Calculated properties

When orthorhombic samarium aluminum sulfide (Sm₃AlS₆) (space group No. 36) is calculated with BEEF-vdW, the calculated density is 4.55 g cm⁻³ and the energy relative to competing phases is -9 meV/atom. We ran r²SCAN+rVV10 on orthorhombic yttrium selenide (YSe₅) (space group No. 63) and found that its calculated density is 4.88 g cm⁻³, its energy relative to competing phases is 185 meV/atom, its cohesive energy is 3.72 eV atom⁻¹ and its density of states at the Fermi level is 0.53 per eV per atom. When monoclinic Gd₂MoO₆ is calculated with DFT-r2SCAN, the calculated density is 7.06 g cm⁻³, the energy relative to competing phases is -51 meV/atom and the cohesive energy is 6.56 eV atom⁻¹. When Mn2Ga3 (space group P-3m1) is calculated with DFT-r2SCAN, the calculated density is 6.63 g cm⁻³, the energy relative to competing phases is 53 meV/atom, the cohesive energy is 3.15 eV atom⁻¹ and the density of states at the Fermi level is 0.34 per eV per atom. When orthorhombic LaGeBi (space group No. 63) is calculated with vdW-DF-cx, the calculated density is 8.42 g cm⁻³, the energy relative to competing phases is -2 meV/atom and the density of states at the Fermi level is 0.32 per eV per atom. When rhombohedral yttrium zirconium nitride (Y₃ZrN₄) (space group No. 166) is calculated with DFT-r2SCAN, the calculated density is 6.20 g cm⁻³, the energy relative to competing phases is 10 meV/atom, the cohesive energy is 6.62 eV atom⁻¹ and the density of states at the Fermi level is 0.16 per eV per atom. We ran DFT-r2SCAN on Mg2Au (space group P4/mmm) and found that its calculated density is 7.20 g cm⁻³, its energy relative to competing phases is 90 meV/atom, its cohesive energy is 2.70 eV atom⁻¹ and its density of states at the Fermi level is 0.28 per eV per atom. We ran DFT-r2SCAN on Ag6(TeO6)(O2) (space group R-3) and found that its calculated density is 7.20 g cm⁻³, its energy relative to competing phases is 42 meV/atom and its cohesive energy is 3.19 eV atom⁻¹. When triclinic calcium iron oxide (Ca₄Fe₉O₁₇) (space group No. 1) is calculated with r²SCAN+U, the calculated density is 4.36 g cm⁻³ and the energy relative to competing phases is 13 meV/atom. We ran DFT-r2SCAN on tetragonal Zr-Ga compound Zr₃Ga₂ (space group No. 127) and found that its calculated density is 6.86 g cm⁻³, its energy relative to competing phases is -10 meV/atom, its cohesive energy is 5.16 eV atom⁻¹ and its density of states at the Fermi level is 0.66 per eV per atom. We ran DFT-r2SCAN on orthorhombic Mn-Cu compound Mn₃Cu₅ (space group No. 65) and found that its calculated density is 7.96 g cm⁻³, its energy relative to competing phases is 36 meV/atom, its cohesive energy is 3.68 eV atom⁻¹ and its density of states at the Fermi level is 0.42 per eV per atom. We ran DFT-HSE06 on tetragonal Si₂BP (space group No. 115) and found that its calculated density is 2.68 g cm⁻³ and its energy relative to competing phases is 70 meV/atom. When orthorhombic La₂SbS₅ (space group No. 55) is calculated with DFT-HSE06, the calculated density is 5.12 g cm⁻³ and the energy relative to competing phases is 35 meV/atom. We ran DFT-r2SCAN on triclinic Li₂Ca₂Si₅O₁₃ (space group No. 2) and found that its calculated density is 2.74 g cm⁻³, its energy relative to competing phases is 5 meV/atom and its cohesive energy is 6.13 eV atom⁻¹. When rhombohedral zirconium chloride (ZrCl) (space group No. 166) is calculated with optB86b-vdW, the calculated density is 4.69 g cm⁻³, the energy relative to competing phases is -32 meV/atom and the density of states at the Fermi level is 0.26 per eV per atom. We ran DFT-r2SCAN on Y12Cu5In (space group Immm) and found that its calculated density is 5.32 g cm⁻³, its energy relative to competing phases is 10 meV/atom, its cohesive energy is 4.19 eV atom⁻¹ and its density of states at the Fermi level is 0.70 per eV per atom.